## tetragonal Ca2Ag3Al5 [P-4m2]
r²SCAN results
V_zz(Ca): 1.72 ×10²¹ V/m²
Ca quadrupolar asymmetry parameter η_Q: 0.24
size of the Ca NMR quadrupolar coupling C_Q: 1.70 MHz
highest NQR transition frequency for Ca: 0.361 MHz